First-principles data

The point defect V_Zn in Ga1 In1 O4 Zn1 (space group P2/m, No. 10) (with its cations ordered, net spin 1 μB at charge -1 and 0 μB at charge -2) was studied in HSE06 (remark: one charge is never the lowest (negative U); such energies were too low in their lab check), where its vertical PL energy, conduction band electron captured by the defect at q = -1 equals 0.79 eV, its vertical absorption energy for exciting an electron from the defect at charge -2 to the conduction band equals 2.65 eV, its E_em for hole capture at q = -2 (vertical, if radiative) equals 0.37 eV and its vertical absorption energy for exciting a valence band electron to the defect at charge -1 equals 2.23 eV.
The reaction Ge2H6(g) → Ge2H5* + H* (dissociative adsorption) at the two atoms of one dimer (bare Si and bare Si) on otherwise H-covered Si(001) with a (2×1) reconstruction (2.36 nm² cell) was studied in transition-state theory on HSE06-D3(BJ)//r2SCAN+rVV10 with a ωB97M-V cluster correction (remark: r2SCAN+rVV10 missed its lab check on barriers), where its log10(k/s⁻¹) from the adsorbed state at 800 °C equals 10.8 and its log10(k/s⁻¹) from the adsorbed state at 1000 °C equals 11.0.
Within r2SCAN+rVV10, pristine InP(110) after adsorption of 0.7 HBr/nm² (1.47 nm² cell) is found to have a mean net atomic charge (Bader) of added H with 1 P neighbours of -0.48 e and a mean H-P bond length for added H bonded to 1 P of 1.416 angstrom.
Within rev-vdW-DF2, CHC adlayer on Al-terminated Al₃Ta(110) (1.4 nm² cell) (remark: not checked against measurements; the surface itself rearranges; at best metastable in rev-vdW-DF2; may be far too high, as forms that rebuild the surface were set aside) is found to have an average formation energy per adsorbate with respect to CH₄ and H₂ gases, 8.6 adsorbates/nm² of 3.42 eV.
the step BBr* + H* → HBr* + B* on the (110) facet of Mo was studied in optB88-vdW//rev-vdW-DF2 (remark: not checked against measurements), where its ΔE_r (each adsorbed species calculated separately) equals 1.68 eV.
Within RPBE//rev-vdW-DF2, the reaction CH3CH* → CH2CH* + H* on Ru(10-11) is found to have an activation energy from the adsorbed reactant of 0.53 eV.
Within r2SCAN + transition-state theory with r2SCAN vibrations, Si vacancy in ZrSi (space group Cmcm) (remark: this method missed its lab check on diffusion in compounds; a lower path may exist) is found to have a log10 of the defect diffusion coefficient along the b axis in cm²/s at 300 °C of -44.0.
an extra O atom in amorphous WN (mean over cells, without zero-point energy) was studied in RPBE on rescaled r2SCAN geometries (remark: not checked against measurements; the glass itself settled at a site, which makes this unsure; a learned potential made the glass), where its E_sol (most stable site, per atom, vs. triplet O₂ gas) equals -2.00 eV.
Within PW6B95-D3(BJ)//ωB97X-D3(BJ), the reactant complex of the gas-phase ligand exchange Ir(MeCp)(chd) + AlH3 → IrH(chd) + AlH2(MeCp) (singlet; chd: 1,3-cyclohexadiene) (remark: not checked against measurements) is found to have a H_rel (298 K, separated reactants as zero) of -63.8 kJ/mol.
Within LC-ωPBE-D3(BJ)/SMD//B3LYP-D4, the aqueous cleavage of the Si-O bond of Si(OSiH3)2(OH)-OSiH3 (a cluster model of SiO2) by OH⁻ (3 further explicit waters, etchant at 1 mol/L, associative path) (remark: this method missed its lab check) is found to have a free energy of activation ΔG_act (25 °C, max. rise from reactants or any prior minimum) of 73.8 kJ/mol and a log10(k_Eyring/s⁻¹) per bond at 25 °C with 1 mol/L etchant of -0.1.
the gas-phase dissociative ionization e⁻ + BeMe2 → BeMe⁺ + CH3 + 2 e⁻ was studied in PBE0-D3(BJ)//ωB97X-D3(BJ) (remark: not checked against measurements), where its E_th (thermochemical, 0 K) equals 11.78 eV.
Within scalar-relativistic MP2, the isolated neutral N–Ti diatomic system (lowest electronic state found, relative to the separate atoms) (remark: not checked against measurements) is found to have an interaction potential at an internuclear distance of 0.1 Å of 11200.5 eV, an interaction potential at an internuclear distance of 0.125 Å of 7849.3 eV, an interaction potential at an internuclear distance of 0.15 Å of 5769.5 eV, an interaction potential at an internuclear distance of 0.2 Å of 3368.4 eV, an interaction potential at an internuclear distance of 0.25 Å of 2100.7 eV and an interaction potential at an internuclear distance of 0.3 Å of 1386.2 eV.
tetragonal (P42/nmc) ZrO2 with uncompensated vacancies on 3.12% of the O sites (clamped to the polar phase's (111) plane at +2% biaxial strain, in its own lowest orientation, Zr32O62 cell) was studied in LDA (remark: the same calculation in r2SCAN+rVV10 missed its lab check; functionals disagree widely), where its mean static k value at fixed strain equals 48.5, its static permittivity normal to the film at fixed strain, with its fourfold axis at about 55° to the film's normal equals 31.0, its ε_min^S (static, smallest principal value) equals 19.6, its intermediate principal component of the static permittivity tensor (clamped) equals 41.2 and its highest principal static relative permittivity at constant strain equals 84.9.
a Pca2_1 ZrO₂ (101) slab in vacuum (8 cation layers) (polar axis c, with 3 HCl taken up on each face per 37 Å² cell) was studied in r2SCAN+rVV10 (remark: not checked against measurements; it may have no barrier to the lower form; sensitive to the arrangement of H; only metastable; the k-mesh can miss a band edge), where its IE (positive polar face) equals 7.21 eV, its ionization energy of the negative polar surface equals 7.59 eV, its electron affinity of the positive polar surface equals 4.51 eV, its E_vac − E_CBM at the negative polar face equals 4.88 eV and its theoretical E_g (counting any surface states) equals 2.71 eV.
Ge on Si's site next to interstitial O in α-quartz SiO2 (space group P3221) (charge -2) was studied in r2SCAN (remark: such values missed their lab check), where its initial-state chemical shift of the oxygen 1s binding energy, referenced to the perfect lattice, for the atom with the higher value of 2 distinct kinds lying 3.0 Å from the centre of the defect equals -1.69 eV, its initial-state O 1s BE shift vs. pristine bulk (one atom at 3.2 Å from the defect center, lower-valued of 2 distinct environments there) equals -2.36 eV, its initial-state chemical shift of the oxygen 1s binding energy, referenced to the perfect lattice, for the atom with the higher value of 2 distinct kinds lying 3.2 Å from the centre of the defect equals -1.70 eV, its O 1s E_B(defective) − E_B(pristine) in the initial-state picture for an atom 3.3 Å from the defect centre equals -1.59 eV, its initial-state O 1s BE shift vs. pristine bulk (one atom at 4.0 Å from the defect center, lower-valued of 2 distinct environments there) equals -2.62 eV and its initial-state chemical shift of the oxygen 1s binding energy, referenced to the perfect lattice, for the atom with the higher value of 2 distinct kinds lying 4.0 Å from the centre of the defect equals -1.94 eV.
Within scalar-relativistic Hartree-Fock, the isolated neutral B–Zn diatomic system (lowest electronic state found, relative to the separate atoms) (remark: not checked against measurements) is found to have an interaction potential at an internuclear distance of 0.8 Å of 62.43 eV, an interaction potential at an internuclear distance of 0.9 Å of 40.03 eV, an interaction potential at an internuclear distance of 1 Å of 26.61 eV, an interaction potential at an internuclear distance of 1.1 Å of 17.99 eV, an interaction potential at an internuclear distance of 1.2 Å of 12.18 eV and an interaction potential at an internuclear distance of 1.3 Å of 8.184 eV.
Within TASK on r2SCAN geometries, ZnO:B (P63mc, [B] = 2.6×10²¹ cm⁻³, 6.25% of Zn sites) (periodic array of neutral dopants, at the undoped r2SCAN lattice, no spin-orbit coupling) (remark: not checked against measurements) is found to have a free-electron-to-donor ratio n/N_D of 1.
Within HSE06 on r2SCAN geometries, the (0001) I2 intrinsic stacking fault in Cd1 S1 (space group P6₃mc, No. 186) (under 3% compressive strain along the plane's normal, counting the work against that constant stress) is found to have a −eΔφ across the fault, going toward the cation face (φ = electrostatic potential) of -0.115 eV.
the gas-phase ion-pair formation e⁻ + TaCl3(OMe) → TaCl2(OMe)⁺ + Cl⁻ + e⁻ was studied in PBE0-D3(BJ)//ωB97X-D3(BJ) (remark: not checked against measurements), where its E_th (thermochemical, 0 K) equals 7.64 eV.
Within r2SCAN, the N_O defect in a-In-Zn-O (In/Zn = 1/2) (charge 0, with N bonded to In at 2.14 Å, In at 2.15 Å, In at 2.26 Å, In at 2.28 Å) (remark: a learned potential made the glass) is found to have a QTAIM charge of that N atom of -1.29 e.
the gas-phase electron-impact dissociative ionization Al(NH₂) + e⁻ → Al⁺ + NH₂ + 2e⁻ was studied in B2GP-PLYP-D3(BJ)//ωB97X-D3(BJ) (remark: not checked against measurements), where its E_th (thermochemical, 0 K) equals 10.21 eV.
Within B2GP-PLYP-D3(BJ)//ωB97X-D3(BJ), the gas-phase ion-pair formation e⁻ + TeHMe → TeH⁻ + CH3⁺ + e⁻ (remark: not checked against measurements) is found to have an E_th (thermochemical, 0 K) of 9.97 eV.
Within PBE0-D3(BJ)/SMD//B3LYP-D4 with no outer waters, the aqueous conversion of [La(OH)3(H2O)4] (roughly pentagonal bipyramidal, singlet) to [La(OH)3(H2O)2] (trigonal bipyramidal, singlet) (balanced by liquid water) (remark: not checked against measurements) is found to have a ΔG° at 25 °C of -22.2 kJ/mol.
The point defect N_O in monoclinic HfO₂ (charge +4, at a 3-fold site of O, C1 symmetry) was studied in PBEsol at r2SCAN's lattice, where its average distance between the defect N atom and 2 neighboring O atoms equals 1.362 angstrom.